Calculated properties

DD-r²SCAN predicts that zirconium replacing scandium in bixbyite Sc2O3 (Sc site, CN = 6 (O), d_avg = 2.12 Å, M = 1 μB (q = 0), 0 μB (q = -1)) (remark: one charge is never the lowest (negative U)) has an acceptor ionization energy (0/-) of 5.83 eV and a charge-state transition level (0/-) under the CBM of 0.88 eV.
rev-vdW-DF2 predicts that an ordered monolayer of the silanetriol C2H8O3Si (O-H* + R-Si(OH)3 → O-Si(OH)2R* + H2O, R = ethyl) on 4H-SiC(0001) with one OH on every top-layer Si atom (areal density 4.07 nm⁻², 1-molecule supercell) (remark: on the hexagonally stacked one of this polytype's two terraces; the silanes aren't cross-linked) has a mean molecule–substrate bond count of 1 per molecule and an adsorbate silicon to surface oxygen bond length of 1.64 Å.
LC-ωPBE + transition-state theory with a kT/h prefactor gives a Ga dangling bond back-bonded to three N atoms near the Al2SiO5/GaN(0001) interface (0.9 Å into the GaN from interface 1, the Ga face, (0001), of GaN against Al2SiO5, total charge 0, reaction: among the atoms of Ga• + H2, a step that breaks H-H and forms Ga-H) (remark: one path at one site in one model; a more direct path may be much lower; not checked against measurements) a log10 of the ZPE-corrected forward rate constant in s⁻¹ at 125 °C of 8.5 and a log10 of the ZPE-corrected forward rate constant in s⁻¹ at 400 °C of 10.5.
r²SCAN predicts that an O atom (bonded to 2 In and 1 Ga; to 2 In and 2 Ga without the defect; 3.58 Å from the defect) at interstitial H (charge -1; as H on metal; nearest metals Zn at 1.7 Å, Zn at 1.7 Å, Ga at 2.6 Å, Ga at 3.0 Å and Zn at 3.6 Å) in amorphous mixed oxide of indium, gallium and zinc in the atomic proportions 1:3:2 (remark: such values missed their lab check; a learned potential made the glass; usually not the lowest form at this charge; the sign means little, as η is near 1) has a C_Q (e²qQ/h) of ¹⁷O of 3.71 MHz and a ηQ of 0.94.
r²SCAN predicts that boron replacing silicon next to carbon replacing silicon in β-Si3N4 (net magnetization 2 μB (q = +1), 1 μB (q = 0), metastable geometry for q = 0) (remark: such barriers missed their lab check, and real ones can be far lower) has a hole capture barrier Eb (classical, CCD, initial charge state q = 0) of 0.07 eV.
r²SCAN with semicore states gives a Ga atom (bonded to 4 O at 1.86 to 1.89 Å) in amorphous In-Ga oxide (In:Ga = 1:5) (defect-free, quenched sample 3) (remark: such values missed their lab check; a learned potential made the glass) a C_Q(⁷¹Ga) of 23.7 MHz.
transition-state theory on RPBE with r²SCAN+rVV10's prefactor predicts that an individual Mg atom on the (100) surface of Rh (remark: the same calculation in r2SCAN+rVV10 missed its lab check on barriers) has a rate constant k_hop(25 °C) per path, easiest direction of 23000 s⁻¹, a rate constant k_hop(100 °C) per path, easiest direction of 1.1e+06 s⁻¹, a rate constant k_hop(250 °C) per path, easiest direction of 8.7e+07 s⁻¹ and a rate constant k_hop(400 °C) per path, easiest direction of 9.9e+08 s⁻¹.
HSE06 predicts that an O vacancy near the Al2O3/Ga-terminated GaAs(001) interface (4.7 Å into the amorphous Al2O3 from interface 2, the lower cation-terminated (001) face of GaAs against Al2O3, at a site bonded to 4 Al) (remark: one site in one model; includes a wider rearrangement of the stack; not converged with the cell's size; a lower structure may be missing; this method missed its lab check) has an effective U for charge state +1 of -0.63 eV.
HSE06 gives ruthenium replacing molybdenum in 3R-MoS2 (R3m, No. 160) (remark: less sure for a partly filled d or f shell; a lower state may be missing) a charge-state transition level (0/-) under the CBM of 0.23 eV.
r²SCAN+rVV10 on rev-vdW-DF2 geometries predicts that an ordered monolayer of the carboxylic acid C12H25NO2 (R-COOH → RCOO* + H*, R = 11-aminoundecyl, H* on a surface anion) on bare Cu2O(111) (3.23 molecules per nm², 1 per cell) (remark: this kind of calculation missed its lab check; such changes were mostly too negative; a non-stoichiometric surface may be more stable; protons moved, so the layer isn't quite the equation's product; includes a rearrangement of the surface) has a vacuum level shift ΔE_vac on coating, excluding band bending of -2.21 eV.
ωB97X-D3(BJ) predicts that the transition state of the gas-phase protolysis WO(CH3O)3Cl + CH3OH → WO(CH3O)4 + HCl (singlet path) has a r_H–Cl (forming bond) of 1.40 Å and a Mayer bond order between the bond-forming H and Cl atoms of 0.73.
ωB97X-D3(BJ) gives the reactant complex (RC) of the protolysis WO2Cl2(g) + PH3(g) → WO2(PH2)Cl(g) + HCl(g) (spin multiplicity 1) a ΔS with respect to the free reactants at 298 K and 1 bar of -147.9 J/(mol K) and a Hirshfeld charge of the first reactant fragment of -0.34 e.
PBEsol ΔSCF on r²SCAN geometries gives a Ti atom (bonded to 5 N at 1.94 to 2.14 Å and 1 O at 2.17 Å; bonded to the added O; 2.2 Å into the electrode from the electrode's other outer plane) at O on N's site (4.3 Å into the electrode from the electrode's outer plane) in a stack of TiN(001)/amorphous Al2O3/TiN(001) with an excess of 5.2 O atoms nm⁻² (remark: atoms' shifts narrowly missed their lab check; one small model of the interface; the stack has a lower, rebuilt form) a Ti 2p3/2 BE (vs. EF, calibrated to one measured line) of 455.70 eV, a shift in the titanium 2p binding energy from its average in the interior of the electrode in the structure without the defect of 0.21 eV, a Ti 2p initial-state shift with respect to the average binding energy in the electrode interior of the defect-free stack of 0.20 eV and a final-state shift ΔE_final(Ti 2p) from the defect-free electrode-interior average of 0.01 eV.
HSE06 predicts that monoclinic (P21/c) HfO2 with La on 3.12% of the cation sites and P on 3.12% of the cation sites (stress-free, one quasi-random Hf30LaPO64 cell) has an average clamped static dielectric constant of 17.7, a smallest eigenvalue of the static εr tensor at zero strain change of 15.1, an intermediate principal component of the static permittivity tensor (clamped) of 18.0 and a largest principal static dielectric constant at fixed strain of 19.9.
vdW-DF2 predicts that HBr on clean TiC(100) (coverage 0.82 per nm², reacted: split into Br (on Ti) and H (on C), 1 Br-H bond opened) (remark: the same calculation in r2SCAN+rVV10 missed its lab check; other products may be lower) has an E_ads for reactive adsorption from the gas phase (negative if exothermic) of -1.79 eV.
r²SCAN predicts that an H atom (neighbours Zn at 1.62 Å (which has 3 O), Zn at 1.71 Å (3 O); nearest O at 2.53 and 2.73 Å) at interstitial H (charge -1; as H on metal; nearest metals Zn at 1.6 Å, Zn at 1.7 Å, Zn at 2.5 Å, Zn at 3.0 Å and Ga at 3.0 Å) in amorphous Ga-Zn oxide (Ga:Zn = 1:5) (remark: such values missed their lab check, which had only other elements; a learned potential made the glass; usually not the lowest form at this charge; includes a lasting rearrangement of the glass) has a nuclear quadrupole coupling constant C_Q of ²H of 0.060 MHz and a ηQ of 0.52.
HISS gives a Si dangling bond (backed by one Ge, one O and one Si) near the interface of HfO2/SiO2 on Si0.75Ge0.25(001) strained to Si (0.6 Å into the Si0.75Ge0.25 from interface 1, the upper (001) face of Si0.75Ge0.25 against SiO2, total charge 0, reaction: Si-H + H2S → Si-SH + H2) (remark: one path at one site in one model; the molecule starts bonded to another atom; an end point may not be fully relaxed; the reactants have a lower arrangement; the products have a lower arrangement; not checked against measurements) a total-energy change from initial to final state of 1.23 eV.
HSE06+D3(BJ) gives a Se vacancy with added 2 F near the interface of amorphous Al2O3 on monolayer WSe2 (1.6 Å into the monolayer WSe2 from interface 1) (remark: one site in one model; the passivant doesn't stay bonded at the defect) a total spin magnetic moment (q = -2) of 0.00 μ_B.
LDA predicts that Ruddlesden-Popper Sr4Ti3O10 with 1 Sr replaced by Ba per 2 formula units (stress-free, space group Amm2, the ideal Ruddlesden-Popper cell's axes a ≤ b) (remark: not checked against measurements) has a unit-cell edge length a of 3.867 Å, a b-axis lattice constant of 3.867 Å, a c of 27.812 Å, a cell volume divided by the number of formula units of 207.94 Å3 and a mean angle subtended at a shared anion by adjacent octahedral cations of 178.7 degrees.
HSE06 predicts that a C vacancy near the interface of nitrided SiO2 on the polar faces of 4H-SiC (3.2 Å into the 4H-SiC from interface 2, the C face, (000-1), of 4H-SiC against nitrided SiO2, at a site bonded to 4 Si, Fermi level at the VBM of 4H-SiC, against graphite) (remark: one site in one model; includes a wider rearrangement of the stack; involves a charge that breaks a bond of the interface's own; not checked against measurements) has a formation energy, charge state -1 of 5.91 eV and a formation energy, charge state -2 of 9.02 eV.
r²SCAN predicts that wurtzite-type GaN with beryllium substituted on 4.17% and zirconium on 4.17% of the cation sites (fully relaxed, single Ga44Be2Zr2N48 SQS, single domain) (remark: not checked against measurements) has a 33 component of the piezoelectric stress tensor e of 0.80 C/m², a 31 component of the piezoelectric stress tensor e of -0.39 C/m², a 15 component of the piezoelectric stress tensor e of -0.26 C/m² and an e31,f of -0.61 C/m².
r²SCAN with HSE06 band edges predicts that Ir on Ga's site in Ga7AlAs8 (F-43m) (an ordered alloy, on the 4a site with 4 As neighbours at a mean 2.46 Å) has a ZPL (e⁻ capture at q = +1) of 0.78 eV.
PBEsol predicts that the band of the Mo-Cl stretch of Cl bonded to Mo (mixed with the skeletal bend at Mo bonded to three Cl and two O; one mode per cell) at the reacting site before the step O-MoOCl3* + H2S → O-MoOCl2(SH)* + HCl (earlier: MoOCl4 binds at O-H and loses Cl as HCl) on α-cristobalite SiO2(101) slab bearing 4.9 single silanols (≡Si-OH) per square nanometer of surface (in-plane cell area of 1.6 nm²) (remark: such values missed their lab check in r2SCAN+rVV10; less sure, as it couples to atoms that were held) has a harmonic wavenumber of 319 cm-1.
r²SCAN gives an O atom (bonded to 1 In, 1 Ga and 1 Zn; 3.00 Å from the defect) at an O vacancy holding one H (charge -1; as H on metal; the missing O was bonded to 1 In, 1 Ga and 2 Zn; nearest metals Zn at 1.3 Å, Ga at 1.9 Å, Zn at 1.9 Å, In at 2.6 Å and Ga at 3.2 Å) in amorphous InGaZnO4 (cooled at 3 K/ps) (remark: such values missed their lab check; a learned potential made the glass; it may ionize in a larger cell; metals trap two of the electrons, and in HSE06 such forms are almost never as stable as charge +1) a C_Q (e²qQ/h) of ¹⁷O of 3.74 MHz and a ηQ of 0.30.